Calculated properties

amorphous form of InGaZnO₄, In atom (bonded to 5 O; 3.53 Å from the defect) at an O vacancy holding two H (charge 0; as two H on metals; the missing O was bonded to 2 In and 1 Zn; nearest metals In at 2.0 Å, In at 2.4 Å, Zn at 3.2 Å, Ga at 3.3 Å and Ga at 3.6 Å) by DFT (r2SCAN) (remark: not checked against measurements; a learned potential made the glass; with the core hole its sign may differ) -> initial-state In 1s binding-energy shift (relative to its element's mean in the defect-free film) 0.06 eV, initial-state In 1s binding-energy shift (relative to the same atom without the defect) -0.01 eV